DFT results

amorphous HfO2 with 6.7×10¹⁴ OH/cm², Ge2H6 adsorbed, 1.19 nm² cell, gas at 10 Pa by transition-state theory on r²SCAN+rVV10 (remark: not checked against measurements; one patch of a glass that a learned potential made) => common logarithm of the fraction of sites occupied by the intact molecule at equilibrium at 250 °C, disregarding reactions -6.2